Formula & Symmetry & Case & Method & Remark & Fermi velocity averaged over the Fermi surface [×10⁵ m/s] \\
\hline
orthorhombic NbNiP₂ & Pnma & r2SCAN structure, axes b < a < c & r2SCAN + SOC & - & 3.91 \\
Cr3Si-type Nb₃Al & - & r2SCAN structure & LAK & the lattice has imaginary phonons at 295 K in one or more functionals & 2.98 \\
cubic Li₃Tl & Fm3̄m & r2SCAN structure & LAK & - & 9.91 \\
tetragonal Ni₂B & I4/mcm & r2SCAN structure & HSE06 & - & 5.87 \\
tetragonal La₃Nb₂N₆ & I4/mmm & r2SCAN structure & HSE06 & - & 7.86 \\
Nb₂CS MAX phase & P6₃/mmc & r2SCAN structure & LAK & - & 6.00 \\
CuBi & Pmma & r2SCAN structure, axes b < a < c & PBEsol & without dispersion, so weakly bound layers or chains may lie too far apart & 8.63 \\
monoclinic Bi₄I & C2/m & r2SCAN structure, axes b < c < a & HSE06 & without dispersion, so weakly bound layers or chains may lie too far apart & 5.06 \\
SrAl2H2 & P-3m1 & r2SCAN structure & PBEsol & - & 5.84 \\
hexagonal SrCo₂Al₉ & P6/mmm & r2SCAN structure & HSE06 & - & 8.82 \\
CrB-type NiB & - & r2SCAN structure, axes a < c < b & PBEsol & - & 5.36 \\
orthorhombic ZrTi₂O & Cmmm & r2SCAN structure, axes c < a < b & LAK & - & 4.12 \\